| Compound | Symmetry | System | Theory | Remark | Result |
|---|---|---|---|---|---|
| tetragonal zircon BiVO4 | I41/amd | start: r²SCAN | G0W0@r2SCAN | - | smallest direct quasiparticle gap from G0W0 on top of r2SCAN 4.16 eV; lowest direct bandgap relative to the fundamental bandgap (one-shot GW from r2SCAN) 0.00 eV |
| LaSbS3 (0 0 1) | No. 62 | slab: large | the study of adsorption in HSE06 (starting from r2SCAN+rVV10's structures) | - | energy of hydrogen adsorption with the Heyd–Scuseria–Ernzerhof (HSE06) functional 0.68 eV |
| Ti7La8Sb8SiO48 | No. 149 | - | HSE06 | - | calculated band gap E_g 4.76 eV |
| In2Ca3O6 | No. 139 | - | HSE06 | - | total magnetic moment per atom 0.00 μB per atom |
| ZnTi2N MAX phase (10-11) | - | - | r²SCAN | - | surface energy γ 2.00 J/m² |
| PbAgSbTe3 | No. 44 | - | HSE06 with spin-orbit coupling | - | calculated band gap E_g 0.00 eV |
| Ca2Cu17 | R-3m | (10-11) surface, sites: 1 | RPA, on RPBE's structures | relaxed again to a volume 8% larger than its try's | hydrogen adsorption energy in the random phase approximation -0.42 eV |
| Nb2MoO8 | P1 | Y on Nb's site | the study of a defect (r2SCAN, along one configuration coordinate) | - | defect luminescence FWHM at 300 K 0.73 eV; HR factor of the defect 22.8 |